Compound & Space group & System & Method & Remark & Defect formation energy [eV] \\
\hline
rhombohedral RuSrO₃ & R-3c & neutral oxygen monovacancy, relative to the pure elements, supercell of 30 atoms & HSE06 & doubtful: it includes the strain energy of another functional's geometry & 3.4 \\
orthorhombic AlInB₂N₄ & Pmm2 & neutral boron monovacancy, relative to the pure elements, supercell of 32 atoms & MACE-MPA-0+D3(BJ) (machine-learned potential) & - & 2.5 \\
monoclinic Nb₂TaC₃ & C2/m & neutral niobium monovacancy (site 3 of 3), relative to the pure elements, supercell of 36 atoms & PBEsol & - & 4.7 \\
hexagonal Sn₃In₃Y₁₀ & P-62m & neutral yttrium monovacancy (next to 3 In, 3 Sn and 2 Y), relative to the pure elements, supercell of 32 atoms & r²SCAN & - & 2.9 \\
monoclinic Al₃Ag₈ & C2/m & neutral antisite aluminum on the silver sublattice (site 3 of 4), aluminum-rich, 33 atoms/cell & LDA & doubtful: it includes the strain energy of another functional's geometry & -0.1 \\
tetragonal Pd₉Nb₂Y & I4/mmm & neutral palladium monovacancy (site 4 of 4), relative to the pure elements, supercell of 24 atoms & HSE06 & doubtful: it includes the strain energy of another functional's geometry & 2.3 \\
orthorhombic Au₂Ca & Imma & neutral gold self-interstitial, calcium-rich, 24 atoms/cell & SevenNet-l3i5 (machine-learned potential) & - & 1.4 \\
orthorhombic PBr₅ & Pbcm & neutral bromine monovacancy (site 1 of 4), bromine-rich, 48 atoms/cell & PBEsol & - & 1.7 \\
monoclinic MgSr₂Ba & C2/m & neutral antisite strontium on the barium sublattice, relative to the pure elements, supercell of 32 atoms & PBEsol & - & 0.1 \\
Zn3Se2Te & C222 & neutral Zn vacancy (next to 3 Se and 1 Te), 24-atom cell, from the pure elements & PET-OMat-S (machine-learned potential) & - & 2.7 \\
tetragonal Pd₄La₂As₃P & P-4m2 & neutral antisite arsenic on the palladium sublattice (site 2 of 3), relative to the pure elements, supercell of 40 atoms & r2SCAN+D3(BJ)-ATM & - & 1.8 \\
triclinic Sc₆GeAs₂Te₃ & P-1 & neutral antisite germanium on the scandium sublattice (next to 2 As, 1 Ge and 3 Te), relative to the pure elements, supercell of 36 atoms & HSE06 & doubtful: it includes the strain energy of another functional's geometry & 2.9 \\